Simulation summary

SnMg2Se4 [P2/m], interstitial Ag (Ag_i) by r2SCAN (remark: in a cell of 49 atoms) → effective volume of one added silver atom 7.9 Å^3
SnIn10MgTe12Se6 [P1], interstitial Ag (Ag_i) by r²SCAN+rVV10 → effective volume of one added silver atom 23.7 Å^3, ΔM_tot of the cell on adding one Ag atom 0.00 μB